Calculated properties

Crystal	Symmetry	System	Method	Remark	Result
orthorhombic Sc2S3	Fddd	Pd_Sc (site 1 of 2), 1 in every 16 substituted	AM05	-	net spin moment of the cell 0.989 μB; largest spin moment on one atom 0.362 μB
cubic CaYAuGe	F-43m	(110) face, 5.0 Å slab	PET-OMAD-S (machine-learned potential)	-	surface energy 0.72 J/m2
rhombohedral Ba2NiP	R3m	Ni_P^0, 28-atom cell, chemical potentials of the pure elements	r2SCAN	-	formation energy 3.05 eV
FeGeO3 clinopyroxene	C2/c	(110) face, 13.0 Å slab	vdW-DF	-	ionization energy 4.67 eV
D019 Ni3In	-	Al_In, 1 in every 6 substituted	HSE06	doubtful	net spin moment of the cell 10.6 μB
hexagonal LaGd3Cd12	P-6m2	-	PBEsol	-	density of states within about 0.4 eV of the Fermi level 0.992 states/eV per atom; spin polarisation near the Fermi level -43.30 %; highest zone-centre vibration of the computed cell 147.4 cm⁻¹; largest spin moment on one atom 7.098 μB; energy of mixing from GdCd3 and LaCd3 in the P63/mmc structure 5.275 meV/atom
monoclinic Zr8CN2	C2/m	(001) face, 4.9 Å slab	SOGGA	-	calculated band gap 0.00 eV
Sc3VRu4	P4/mmm	-	r2SCAN	-	lattice constant a 3.121 Å; lattice constant c 12.73 Å
trigonal InAlPSb	P3m1	(11-20) face, 8.5 Å slab	r2SCAN	-	surface energy 0.55 J/m2
orthorhombic Ca2CdAsBi	Cmc2_1	(010) face, 8.1 Å slab	HSE06	-	ionization energy 3.26 eV
InGa6Sb7	P1	B substituting for Ga (site 1 of 3), 1 in 12	LDA	-	calculated gap between filled and empty levels 0.018 eV
orthorhombic Mg2SbAs3	Cmc2_1	-	LAK	-	median energy of the optical transitions 4.022 eV
RuIr8	-	(110) film, about 12 Å thick ({100} on the underlying cubic axes), with Co for the outermost Ir	HSE06	-	net magnetic moment 0.99 μB/atom
tetragonal CaPdAuAg	I-4m2	(100) face, 8.3 Å slab	PBEsol	-	calculated band gap 0.00 eV
hexagonal Hf3Ti2Sb3	P6_3/mcm	Hf_Ti^0, 32-atom supercell	OFR2	-	density of states within about 0.4 eV of the Fermi level 0.818 states/eV per atom
triclinic Rb3RhF6	P-1	Vac_F^0 (site 1 of 3), 30-atom cell, chemical potentials of the pure elements	r2SCAN	-	formation energy 4.39 eV
NaTl2CrCl6	P-3m1	(11-20) surface, 13.8 Å film	r2SCAN	-	surface energy 0.13 J/m2
SrHI	-	S_I in a sheet, 1 in every 8 substituted	r2SCAN	-	substitution energy 1.93 eV
tetragonal Pd2AuZn3	P4/mmm	Zn_Pd^0, 24-atom cell, chemical potentials of the pure elements	PET-OMAD-S (machine-learned potential)	-	formation energy 1.15 eV
Zr2IBr5	Amm2	Te substituting for I, 1 in 4	r2SCAN+D3(BJ)	-	substitution energy 0.65 eV
ScCoZn	P31m	-	LDA	-	density of states within about 0.4 eV of the Fermi level 0.763 states/eV per atom
monoclinic NaLa2TlS4	P2/m	-	PBEsol	-	formation energy -1.67 eV/atom
Na2MgH4Se2O10	P-1	-	r2SCAN	-	calculated widest gap near the Fermi level 4.601 eV; calculated gap between filled and empty levels 4.601 eV
trigonal YScPd	P31m	In_Sc, 1 in every 9 substituted	HISS	-	density of states within about 0.4 eV of the Fermi level 0.704 states/eV per atom
triclinic CdHgZn2Se4	P1	Cd_Hg^0, 32-atom supercell	HSE06	-	calculated widest gap near the Fermi level 1.325 eV; calculated gap between filled and empty levels 1.325 eV
orthorhombic Mg2CdZnO4	Cmmm	-	PBEsol	-	transverse speed of sound in a polycrystal 3.711 km/s; elastic Debye temperature 562.7 K
Ti3Pd3Ge2Si	-	thin (10-10)-oriented layer, slab thickness of about 11 Å, indexed in the ordered cell, Ge atoms nearest the surface replaced with Ta	PBEsol	-	work function 3.95 eV
CrGaAl2	I4/mmm	Co substituting for Cr, 1 in 8	r2SCAN+rVV10	doubtful: it includes the strain energy of another functional's geometry	substitution energy 0.38 eV
C40 TaSi2	-	Sb_Ta, 16.7% Sb doping	TPSS	-	density of states within about 0.4 eV of the Fermi level 0.269 states/eV per atom
tetragonal Sr2CaBN3	P4/mmm	(110) face, 7.8 Å slab	r2SCAN+SOC	-	ionization energy 2.86 eV
tetragonal Mg2La3Ag	P4/mmm	(101) face, 11.0 Å slab	HSE06	-	calculated band gap 0.00 eV
Sn3CuO4	-	nanosheet	MS-B86bl	-	density of states within about 0.4 eV of the Fermi level 0.113 states/eV per atom